Computed values

crystal  symmetry  lab value  functional  result
Cu2Se3Si  #9  -  r2SCAN  average high-frequency dielectric constant ε_∞ 10.30
BaGa2O4  #182  -  r2SCAN  average high-frequency dielectric constant ε_∞ 3.21
AgIn2O6Sb  #146  -  r2SCAN  average high-frequency dielectric constant ε_∞ 4.66
O5PTa  #62  -  r2SCAN  average high-frequency dielectric constant ε_∞ 3.41
Ag3AuSe2  #214  -  r2SCAN  average high-frequency dielectric constant ε_∞ 13.03
Ba4O12Ti3Zr  #166  -  r2SCAN  average high-frequency dielectric constant ε_∞ 4.75
LaInTe2  Amm2  -  r2SCAN+rVV10 and r2SCAN  average high-frequency dielectric constant ε_∞ 19.37
CdHgS2  #33  -  r2SCAN+rVV10 and r2SCAN  average high-frequency dielectric constant ε_∞ 6.98
GaN5Sr6  #193  -  r2SCAN  average high-frequency dielectric constant ε_∞ 5.38
cubic O3SrTi  -  electronic permittivity 5.2 (perovskite)  r2SCAN  average high-frequency dielectric constant ε_∞ 5.64
KSe3  C2  -  r2SCAN+rVV10 and r2SCAN  average high-frequency dielectric constant ε_∞ 7.50
Sb2Te5  #12  -  r2SCAN+rVV10 and r2SCAN  average high-frequency dielectric constant ε_∞ 16.24
S4SiSr2  #11  -  r2SCAN  average high-frequency dielectric constant ε_∞ 4.37
Cu2ZnSnS4  Pmn21  Cu2ZnSnS4 (I-4): electronic permittivity 6.95 (Sellmeier extrapolation to infinite wavelength, spectroscopic ellipsometry)  r2SCAN  average high-frequency dielectric constant ε_∞ 8.80
LiO6Sr3Ta  #167  -  r2SCAN  average high-frequency dielectric constant ε_∞ 3.70; isotropic average of the static dielectric tensor 19.6; mean polar optical phonon energy 64 meV; mean energy of the phonon modes ⟨E_ph⟩ 35 meV
CuInO3SSr2  #129  -  r2SCAN  average high-frequency dielectric constant ε_∞ 4.93
alpha-MoTe2  -  electronic permittivity 20.3 (2H, in the basal plane, infrared reflectivity), static permittivity 22.3 (2H, in the basal plane, infrared reflectivity)  r2SCAN  average high-frequency dielectric constant ε_∞ 15.50; isotropic average of the static dielectric tensor 16.6; mean polar optical phonon energy 31 meV; mean energy of the phonon modes ⟨E_ph⟩ 20 meV
orthorhombic inverse perovskite OSiSr3  -  -  r2SCAN+rVV10 and r2SCAN  average high-frequency dielectric constant ε_∞ 11.38
Ba2InSbSe5  #36  -  r2SCAN+rVV10 and r2SCAN  average high-frequency dielectric constant ε_∞ 7.64
BaF7P  #2  -  r2SCAN  average high-frequency dielectric constant ε_∞ 2.10; isotropic average of the static dielectric tensor 7.0; mean polar optical phonon energy 34 meV; mean energy of the phonon modes ⟨E_ph⟩ 45 meV
BaSr3Ti4O12  I4mm  -  r2SCAN  average high-frequency dielectric constant ε_∞ 5.52
Cd4HgSe5  #160  -  r2SCAN+rVV10 and r2SCAN  average high-frequency dielectric constant ε_∞ 7.75
BaNb2O6  #51  -  r2SCAN  average high-frequency dielectric constant ε_∞ 5.25